Computed values

When a (010) slab of monoclinic ordered Cd0.8Hg0.2S0.8Te0.2 (Cm, No. 8) (6.3 Å slab) is calculated with HSE06 hybrid DFT, the calculated band gap is 2.35 eV.
We ran HSE12 on a (100) slab of tetragonal Ni4Co4Mn (I4/mmm, No. 139) (7.4 Å slab) and found that its net magnetic moment is 1.71 μB/atom.
When the Au_{Ru} defect in cubic Ga6IrRuBa2 (Fm-3m, No. 225) (substituted fraction x = 1/4) is calculated with DFT-LDA (remark: doubtful: it includes the strain energy of another functional's geometry), the substitution energy is 0.63 eV.
When the Pt_{Sn} defect in D019 SnTi3 (substituted fraction x = 1/6) is calculated with DFT (PBEsol), the substitution energy is -0.25 eV.
When the Na_{Ge} defect in A15-type V3Ge (substituted fraction x = 1/8) is calculated with DFT (PBEsol), the density of states within about 0.4 eV of the Fermi level is 1.241 states/eV per atom.
When tetragonal Au3InSr4N4 (I4mm, No. 107) is calculated with SevenNet-0 (machine-learned potential) (remark: doubtful: the cell and its end members may not have kept one structure), the energy of mixing from SrInN and SrAuN in the P4/nmm structure is -44.62 meV/atom.
We ran DFT (PBEsol) on a (010) slab of monoclinic U2SbAsSe2 (P21/m, No. 11) (4.0 Å slab) and found that its mean distance to the nearest neighbour is 2.745 Å, its distance between the film's outermost nuclei is 3.754 Å and its shortest distance between two atoms is 2.642 Å.
We ran HISS on the (10-10) surface of Ra2SrPo3 (P-3m1) (17.4 Å film) and found that its calculated smallest direct gap is 1.592 eV.
When a (001) slab of tetragonal Rh2W (I41/amd, No. 141) (5.7 Å slab) is calculated with SG4 (remark: doubtful: it includes the strain energy of another functional's geometry), the surface energy is 3.76 J/m2.
We ran HSE12s on the (110) surface of Ti3MoRh2 (P4/mmm) (4.4 Å film) (remark: doubtful: it includes the strain energy of another functional's geometry) and found that its surface energy is 2.33 J/m2.
We ran rVV10 on tetragonal Mn2YB2 (I4/mmm, No. 139) and found that its calculated band gap is 0.00 eV.
When a (110) slab of cubic In2NiPd (Fm-3m, No. 225) (9.0 Å slab) is calculated with TM (remark: doubtful: it includes the strain energy of another functional's geometry), the surface energy is 1.25 J/m2.
When monoclinic TaAgCu2SSe3 (Cm, No. 8) is calculated with DFT (PBEsol), the formation energy is -0.49 eV/atom.
We ran PET-MAD-S 1.6 (machine-learned potential) on a (010) slab of monoclinic ordered In0.8Al0.2As0.6Sb0.4 (Cm, No. 8) (8.7 Å slab) and found that its surface energy is 0.52 J/m2.
We ran DFT (PBEsol) on tetragonal Sn4Cu4AuPd3 (I4mm, No. 107) and found that its formation energy is -0.23 eV/atom.
When monoclinic ordered Cd0.125Hg0.375Mg0.5S0.25Se0.75 (Cm, No. 8) is calculated with HSE06 hybrid DFT, the volume is 26.9 Å³/atom.
When Zn substituting for As in Mn4AlC2As (P-6m2) (1 in 4) is calculated with AM05, the density of states within about 0.4 eV of the Fermi level is 0.698 states/eV per atom, the spin polarisation near the Fermi level is -19.00 % and the largest spin moment on one atom is 2.177 μB.
We ran vdW-DF3-opt2 on the Ge_{Ga} defect (site 1 of 2) in trigonal ordered Ga0.5Al0.5BN2 (P3m1, No. 156) (12.5% Ge doping) and found that its calculated widest gap near the Fermi level is 1.824 eV and its calculated gap between filled and empty levels is 0.000 eV.
When the neutral V_{N} defect (next to 4 W) in trigonal ordered TaW1.5Mo0.5N3 (P3m1, No. 156) (48 atoms per supercell, pure elements as reference) is calculated with DFT (PBEsol), the formation energy is 1.25 eV.
We ran PET-OMAD-S (machine-learned potential) on hexagonal ordered Ba0.5Sr0.5Mg6Zn4 (P-6m2, No. 187) and found that its elastic Debye temperature is 314.3 K.
We ran r2SCAN+rVV10 on a (110) slab of monoclinic Ti3Pb2O8 (C2/m, No. 12) (10.6 Å slab) and found that its calculated smallest direct gap is 2.900 eV.
When the neutral V_{Ni} defect (next to 2 Fe, 2 Ge and 8 Ni) in tetragonal Ni6FeGe (P4/mmm, No. 123) (32 atoms per supercell, pure elements as reference) is calculated with DFT (PBEsol), the formation energy is 1.56 eV.
We ran r2SCAN meta-GGA on a neutral Ge vacancy (site 5 of 8) in TaW2MoGe8 (Pm) (24-atom cell, from the pure elements) (remark: doubtful: it includes the strain energy of another functional's geometry) and found that its formation energy is 1.43 eV.
We ran EAM (force field) on orthorhombic ordered Mo0.5W0.5Au2 (Amm2, No. 38) and found that its volume is 17.5 Å³/atom.